First-principles data

At the LDA level, cubic NbCoNiAl in P-43m (remark: doubtful: it includes the strain energy of another functional's geometry) shows an energy relative to the F-43m ordering of -5.840 meV atom⁻¹.
According to HSE, tetragonal TaNbWMo in P4222 (remark: doubtful: it includes the strain energy of another functional's geometry) has an energy relative to the F-43m ordering of -2.944 meV atom⁻¹.
According to SevenNet-l3i5 (machine-learned potential), tetragonal HfMnRhFe in P4/nmm has an energy relative to the F-43m ordering of 16.99 meV atom⁻¹.
According to PET-OMat-S (machine-learned potential), MoMnAs in P42/mmc has an energy relative to the F-43m ordering of 179.3 meV atom⁻¹.
At the OFR2 level, cubic CdScPdNi in P-43m (remark: doubtful: it includes the strain energy of another functional's geometry) shows an energy relative to the F-43m ordering of 18.81 meV atom⁻¹.
At the HSE level, tetragonal MgHfPtZn in P-42m (remark: doubtful: it includes the strain energy of another functional's geometry) shows an energy relative to the F-43m ordering of 27.14 meV atom⁻¹.
At the HSE level, KBaHgSb in P4/nmm (remark: doubtful: it includes the strain energy of another functional's geometry) shows an energy relative to the F-43m ordering of 5.478 meV atom⁻¹.
According to SCAN, cubic IrRhZnAl in P-43m (remark: doubtful: it includes the strain energy of another functional's geometry) has an energy relative to the F-43m ordering of -8.058 meV atom⁻¹.
According to SevenNet-l3i5 (machine-learned potential), tetragonal ZrRuFeSn in P4/nmm has an energy relative to the F-43m ordering of 141.5 meV atom⁻¹.
At the MACE-MPA-0 (machine-learned potential) level, tetragonal RuFeCoGa in P42/mmc shows an energy relative to the F-43m ordering of 14.75 meV atom⁻¹.
At the TM level, tetragonal ScTiRu6B in P4/nmm (remark: doubtful: it includes the strain energy of another functional's geometry) shows an energy relative to the F-43m ordering of -16.10 meV atom⁻¹.
According to PBEsol+D3(BJ), orthorhombic SnSiO4 in Pmma (remark: doubtful: it includes the strain energy of another functional's geometry) has an energy relative to the F-43m ordering of 21.65 meV atom⁻¹.